Calculated properties

r2SCAN+SOC predicts that tetragonal RuRhPt2Al4 (110) (P4mm, no. 99) (10.9 Å slab) has a workfunction of 4.85 eV.
DFT-r2SCAN predicts that the Tc_Re defect in rhombohedral ReAgF6 (R-3, no. 148) (sublattice concentration 1/4) (remark: doubtful: two programs disagree under PBEsol) has a density of states within about 0.4 eV of the Fermi energy of 0.389 states/eV per atom, a near-E_F spin polarization of 98.87 %, a total magnetization of the cell of 8 Bohr magnetons and a maximum local spin moment of 1.834 Bohr magnetons.
DFT-PBEsol predicts that orthorhombic ZrTaAu8 (Cmmm, no. 65) (remark: doubtful: it relaxed to a cell whose proportions differ from the given one's by over 8%) has a density of states within about 0.4 eV of the Fermi energy of 0.513 states/eV per atom, a max. Γ phonon freq. (computed cell) of 218.6 cm-1 and an excess enthalpy over a mechanical mixture of I4/mmm TaAu4 and I4/mmm ZrAu4 of 62.39 meV/atom.
MGGAC predicts that a neutral Br vacancy (site 1 of 3) in Li3Tl2Br5 (C2/m) (30-atom cell) has a total magnetization of the cell of 0.999 Bohr magnetons and a maximum local spin moment of 0.039 Bohr magnetons.
DFT (LDA) predicts that the neutral V_As defect in orthorhombic Na3AlAs2 (Ibam, no. 72) (48-atom host supercell, chemical potentials taken from the elemental phases) (remark: doubtful: it includes the strain energy of another functional's geometry) has a formation energy of 2.77 eV.
r2SCAN+SOC gives the neutral V_Ir defect in tetragonal LaHf2Ir2 (I4/mmm, no. 139) (25-atom supercell) a density of states within about 0.4 eV of the Fermi energy of 0.830 states/eV per atom.
rev-vdW-DF2 gives the neutral Cu_Ag defect (next to 8 Ag and 4 Cu) in tetragonal Ag4Cu (I4/mmm, no. 139) (25-atom supercell, Cu-rich conditions) (remark: doubtful: it includes the strain energy of another functional's geometry) a formation energy of 0.24 eV.
HSE12s gives orthorhombic ordered Cd0.5Hg0.5Te (001) (Pnma, no. 62) (18.0 Å slab) a calculated E_g of 1.52 eV.
HISS+SOC predicts that monoclinic Sc4Pt2CuCd (C2/m, no. 12) has a calculated E_g of 0.00 eV.
DFT-r2SCAN gives Cd4Au4InSn3 (P-43m) a density of states within about 0.4 eV of the Fermi energy of 0.332 states/eV per atom.
DFT-PBEsol predicts that monoclinic GdBiO3 (Cm, no. 8) has a lattice parameter a of 8.835 Å, a unit-cell parameter b of 8.630 Å, a lattice parameter c of 4.426 Å, a density ρ of 8.153 g/cc, a mean nearest-neighbour distance of 2.155 Å and a lattice angle β of the conventional cell of 90.17 deg.
DFT-r2SCAN predicts that the neutral Ni_Mg defect in tetragonal MgPt2Ni (P4/mmm, no. 123) (32-atom supercell) has an average outward movement of the atoms coordinating the defect site of -0.045 Å and a maximum host-atom displacement of 0.050 Å.
r2SCAN+SOC predicts that a neutral C interstitial in AgSn2 (I4/mmm) (27-atom cell) has a density of states within about 0.4 eV of the Fermi energy of 0.382 states/eV per atom.
MS-B86bl predicts that rhombohedral Sr2IrRh3 (R-3m, no. 166) has a density of states within about 0.4 eV of the Fermi energy of 1.071 states/eV per atom.
MACE-MPA-0 (machine-learned potential) predicts that the neutral Se_Mn defect (7-fold site) in rhombohedral MnSe (R-3m, no. 166) (24-atom supercell, Se-rich conditions) (remark: not the ground state) has a formation energy of 0.83 eV.
r2SCAN+D3(BJ)-ATM gives tetragonal Nb3Ir4Zn (P4/mmm, no. 123) a calculated E_g of 0.00 eV.
DFT-PBEsol gives tetragonal MgHfZrPd (110) (P4mm, no. 99) (11.5 Å slab) a density of states within about 0.2 eV of the Fermi energy of 0.800 states/eV per atom.
DFT-PBEsol predicts that a neutral B interstitial in Ba3Mg4Au4 (Immm) (33-atom cell, from the pure elements) has a formation energy of 2.01 eV.
PET-MAD-S 1.6 (machine-learned potential) predicts that the (100) surface of MgZn2O3 (Pmn21) (9.7 Å film) has a γ_surf of 1.28 J m-2.
r2SCAN-L predicts that the Zn_Si defect in tetragonal HfCu2Si2 (I4/mmm, no. 139) (sublattice concentration 1/10) has a density of states within about 0.4 eV of the Fermi energy of 0.214 states/eV per atom.
optB86b-vdW predicts that the (001) surface of U2RhC2 (I4/mmm) (6.2 Å film) (remark: doubtful: it includes the strain energy of another functional's geometry) has a γ_surf of 2.34 J m-2.
DFT-HSE06 gives hexagonal ordered ScTe0.5Se0.5 (11-20) (P6_3/mmc, no. 194) (3.9 Å slab) a calculated E_g of 0.00 eV.
GAM gives tetragonal NaTl2MnCl6 (I4/m, no. 87) a maximum local spin moment of 3.910 Bohr magnetons.
DFT-HSE06 gives the (100) surface of CaCu2GeSe4 (I-42m) (6.1 Å film) a VBM depth below vacuum of 5.50 eV.
r2SCAN+rVV10 gives CdSn3O4 (P21/m) a calculated HOMO-LUMO gap of 0.188 eV.
DFT-PBEsol gives BaNi3 (P63/mmc) a lowest zone-centre optic mode frequency (negative when imaginary) of 31.43 cm-1.
PET-OMat-S (machine-learned potential) gives the neutral V_Ga defect (site 3 of 4) in triclinic Ga2Al2N3As (P1, no. 1) (32-atom host supercell, chemical potentials taken from the elemental phases) a formation energy of -0.15 eV.
mTASK predicts that the neutral V_O defect (site 3 of 4) in monoclinic BaThP2O8 (C2/c, no. 15) (48-atom supercell) has a calculated largest spacing between adjacent energy levels near the Fermi level of 4.818 eV and a calculated HOMO-LUMO gap of 4.818 eV.
OFR2 gives the Bi_Pt defect in tetragonal Tl2PtCl4Br2 (I4/mmm, no. 139) (sublattice concentration 1/4) (remark: doubtful: it includes the strain energy of another functional's geometry) a substitution energy E_sub of -0.52 eV.
SevenNet-0 (machine-learned potential) gives the neutral V_Nb defect (site 2 of 4) in tetragonal Nb4WCr3N4 (P4mm, no. 99) (48-atom host supercell, chemical potentials taken from the elemental phases) a formation energy of 2.87 eV.
DFT-HSE06 predicts that a slab cut parallel to the (100) plane of Ti2WB2 (roughly 9 angstroms thick, using the ordered phase's crystallographic axes) has a workfunction of 3.86 eV.
DFT-r2SCAN predicts that the Bi_Pb defect (8-fold site) in monoclinic Cs3RbCd2Pb2 (Pm, no. 6) (sublattice concentration 1/8) has a lattice parameter a of 7.274 Å, a unit-cell parameter b of 6.846 Å, a lattice parameter c of 7.774 Å, an avg. dopant–NN distance (2 neighbors) of 2.907 Å and a relative change in mean atomic volume of -0.580 %.